DFT results

With AM05, we obtain for CsFe2PSb (#63) (remark: doubtful: it includes the strain energy of another functional's geometry) an energy of mixing ΔE_mix (reference states: CsFe2P2 and CsFe2Sb2, both in space group I4/mmm) of 58.87 meV/atom.